First-principles data

PBEsol (partly with r2SCAN force constants) + T-matrix and Boltzmann transport run on 3C-SiC, I atom occupying a C lattice site, q = +3, no scattering by free electrons or holes (remark: the same calculation in r2SCAN missed its lab check on dopants that give free carriers; the defect's scattering is probably a little low; may not be converged in the phonon mesh; from a small supercell, whose images affect the defect strongly) finished: phonon thermal conductivity at 300 K and a defect density of 1 × 10¹⁷ cm⁻³ = 477 W/(m·K), lattice component of the thermal conductivity at 300 K with 1 × 10¹⁸ defects per cm³ = 446 W/(m·K), kL (300 K, defect conc. 1e19 cm⁻³) = 341 W/(m·K), kph (300 K, defect conc. 1e20 cm⁻³) = 157 W/(m·K)